r²SCAN predicts that cubic AlTi$_3$C$_4$ in Pm$\bar{3}$m has a spread of the superconducting gap over the Fermi surface in r2SCAN, with any correction for spin-orbit coupling of 27 %, a London penetration depth without defects in r2SCAN, with any correction for spin-orbit coupling of 50 nm, a coherence length without defects in r2SCAN, with any correction for spin-orbit coupling of 463 nm, a product of λ and the phonons' mean square energy in r2SCAN, with any correction for spin-orbit coupling of 981 meV², a logarithmic mean energy of the phonons that couple in r2SCAN, with any correction for spin-orbit coupling of 40.7 meV and a thermodynamic critical field at 0 K of 11 mT. r²SCAN gives hexagonal Pd$_5$La in P6/mmm a spread of the superconducting gap over the Fermi surface in r2SCAN, with any correction for spin-orbit coupling of 77 %, a London penetration depth without defects in r2SCAN, with any correction for spin-orbit coupling of 64 nm, a coherence length without defects in r2SCAN, with any correction for spin-orbit coupling of 110 nm, a product of λ and the phonons' mean square energy of 79.4 meV² and a logarithmic mean energy of the phonons that couple in r2SCAN, with any correction for spin-orbit coupling of 8.1 meV. r²SCAN gives rock-salt zirconium nitride a spread of the superconducting gap over the Fermi surface in r2SCAN, with any correction for spin-orbit coupling of 46 %, a London penetration depth without defects in r2SCAN, with any correction for spin-orbit coupling of 30 nm, a coherence length without defects in r2SCAN, with any correction for spin-orbit coupling of 56 nm, a product of λ and the phonons' mean square energy in r2SCAN, with any correction for spin-orbit coupling of 1221 meV² and a logarithmic mean energy of the phonons that couple of 29.4 meV. r²SCAN predicts that Ti3SiN2 in P63/mmc has a spread of the superconducting gap over the Fermi surface in r2SCAN, with any correction for spin-orbit coupling of 61 %, a London penetration depth without defects in r2SCAN, with any correction for spin-orbit coupling of 77 nm, a coherence length without defects in r2SCAN, with any correction for spin-orbit coupling of 103 nm, a product of λ and the phonons' mean square energy in r2SCAN, with any correction for spin-orbit coupling of 922 meV² and a logarithmic mean energy of the phonons that couple of 33.0 meV. r²SCAN predicts that MnP-type molybdenum monoarsenide has a spread of the superconducting gap over the Fermi surface in r2SCAN, with any correction for spin-orbit coupling of 58 %, a London penetration depth without defects in r2SCAN, with any correction for spin-orbit coupling of 79 nm, a coherence length without defects in r2SCAN, with any correction for spin-orbit coupling of 241 nm, a product of λ and the phonons' mean square energy in r2SCAN, with any correction for spin-orbit coupling of 207 meV² and a logarithmic mean energy of the phonons that couple in r2SCAN, with any correction for spin-orbit coupling of 17.7 meV. r²SCAN predicts that hexagonal GaSc$_3$N$_2$ in P6$_3$/mmc has a spread of the superconducting gap over the Fermi surface in r2SCAN, with any correction for spin-orbit coupling of 201 %, a London penetration depth without defects of 72 nm, a coherence length without defects in r2SCAN, with any correction for spin-orbit coupling of 54 nm, a product of λ and the phonons' mean square energy in r2SCAN, with any correction for spin-orbit coupling of 365 meV² and a logarithmic mean energy of the phonons that couple in r2SCAN, with any correction for spin-orbit coupling of 6.6 meV. r²SCAN predicts that cubic Zr$_6$ScN$_8$ in Fm$\bar{3}$m has a spread of the superconducting gap over the Fermi surface in r2SCAN, with any correction for spin-orbit coupling of 19 %, a London penetration depth without defects in r2SCAN, with any correction for spin-orbit coupling of 44 nm, a coherence length without defects in r2SCAN, with any correction for spin-orbit coupling of 478 nm, a product of λ and the phonons' mean square energy in r2SCAN, with any correction for spin-orbit coupling of 975 meV² and a logarithmic mean energy of the phonons that couple in r2SCAN, with any correction for spin-orbit coupling of 36.7 meV. r²SCAN predicts that monoclinic In$_3$Se$_2$S$_2$ in C2/m has a spread of the superconducting gap over the Fermi surface in r2SCAN, with any correction for spin-orbit coupling of 52 %, a London penetration depth without defects in r2SCAN, with any correction for spin-orbit coupling of 75 nm, a coherence length without defects in r2SCAN, with any correction for spin-orbit coupling of 228 nm, a product of λ and the phonons' mean square energy in r2SCAN, with any correction for spin-orbit coupling of 150 meV² and a logarithmic mean energy of the phonons that couple in r2SCAN, with any correction for spin-orbit coupling of 11.9 meV. r²SCAN gives MgTi3N4 in Cmmm a spread of the superconducting gap over the Fermi surface in r2SCAN, with any correction for spin-orbit coupling of 62 %, a London penetration depth without defects in r2SCAN, with any correction for spin-orbit coupling of 49 nm, a coherence length without defects in r2SCAN, with any correction for spin-orbit coupling of 85 nm, a product of λ and the phonons' mean square energy in r2SCAN, with any correction for spin-orbit coupling of 1100 meV², a logarithmic mean energy of the phonons that couple in r2SCAN, with any correction for spin-orbit coupling of 32.6 meV and a depairing current density without defects of 49 MA/cm². r²SCAN gives orthorhombic NbSi in Cmcm a spread of the superconducting gap over the Fermi surface in r2SCAN, with any correction for spin-orbit coupling of 99 %, a London penetration depth without defects in r2SCAN, with any correction for spin-orbit coupling of 49 nm, a coherence length without defects in r2SCAN, with any correction for spin-orbit coupling of 73 nm, a product of λ and the phonons' mean square energy in r2SCAN, with any correction for spin-orbit coupling of 366 meV² and a logarithmic mean energy of the phonons that couple in r2SCAN, with any correction for spin-orbit coupling of 12.9 meV. r²SCAN gives hcp Ru in P63/mmc a spread of the superconducting gap over the Fermi surface in r2SCAN, with any correction for spin-orbit coupling of 44 %, a London penetration depth without defects in r2SCAN, with any correction for spin-orbit coupling of 27 nm, a coherence length without defects in r2SCAN, with any correction for spin-orbit coupling of 490 nm, a product of λ and the phonons' mean square energy in r2SCAN, with any correction for spin-orbit coupling of 288 meV², a logarithmic mean energy of the phonons that couple in r2SCAN, with any correction for spin-orbit coupling of 23.7 meV and a depairing current density without defects of 29 MA/cm². r²SCAN gives InTi$_2$N MAX phase a spread of the superconducting gap over the Fermi surface in r2SCAN, with any correction for spin-orbit coupling of 118 %, a London penetration depth without defects in r2SCAN, with any correction for spin-orbit coupling of 70 nm, a coherence length without defects in r2SCAN, with any correction for spin-orbit coupling of 306 nm, a product of λ and the phonons' mean square energy in r2SCAN, with any correction for spin-orbit coupling of 543 meV² and a logarithmic mean energy of the phonons that couple in r2SCAN, with any correction for spin-orbit coupling of 27.7 meV. r²SCAN predicts that ScZr3N4 in Pm-3m has a spread of the superconducting gap over the Fermi surface in r2SCAN, with any correction for spin-orbit coupling of 58 %, a London penetration depth without defects in r2SCAN, with any correction for spin-orbit coupling of 32 nm, a coherence length without defects in r2SCAN, with any correction for spin-orbit coupling of 150 nm, a product of λ and the phonons' mean square energy in r2SCAN, with any correction for spin-orbit coupling of 1085 meV² and a logarithmic mean energy of the phonons that couple in r2SCAN, with any correction for spin-orbit coupling of 34.7 meV. r²SCAN predicts that tetragonal TiSc$_4$N$_5$ in I4/mmm has a spread of the superconducting gap over the Fermi surface in r2SCAN, with any correction for spin-orbit coupling of 352 %, a London penetration depth without defects in r2SCAN, with any correction for spin-orbit coupling of 65 nm, a coherence length without defects in r2SCAN, with any correction for spin-orbit coupling of 1002 nm, a product of λ and the phonons' mean square energy in r2SCAN, with any correction for spin-orbit coupling of 732 meV² and a logarithmic mean energy of the phonons that couple of 34.4 meV. r²SCAN gives orthorhombic Sc$_5$AsSe$_4$ in Immm a spread of the superconducting gap over the Fermi surface in r2SCAN, with any correction for spin-orbit coupling of 64 %, a London penetration depth without defects in r2SCAN, with any correction for spin-orbit coupling of 48 nm, a coherence length without defects in r2SCAN, with any correction for spin-orbit coupling of 168 nm, a product of λ and the phonons' mean square energy in r2SCAN, with any correction for spin-orbit coupling of 192 meV² and a logarithmic mean energy of the phonons that couple of 15.4 meV. r²SCAN gives Ru4Rh5 in I4/mmm a spread of the superconducting gap over the Fermi surface in r2SCAN, with any correction for spin-orbit coupling of 42 %, a London penetration depth without defects in r2SCAN, with any correction for spin-orbit coupling of 38 nm, a coherence length without defects in r2SCAN, with any correction for spin-orbit coupling of 396 nm, a product of λ and the phonons' mean square energy in r2SCAN, with any correction for spin-orbit coupling of 235 meV² and a logarithmic mean energy of the phonons that couple in r2SCAN, with any correction for spin-orbit coupling of 21.8 meV.